At the DD-r2SCAN level, interstitial carbon (C_i) in 3C-silicon carbide (net spin 1 μB at charge +1 and 2 μB at charge 0) (remark: the spin is unsure) shows an offset ΔQ of the potential energy curve minima for charge states +1 and 0 of 0.98 amu^½ Å and a peak atomic displacement for the +1/0 charge-state pair of 0.07 Å.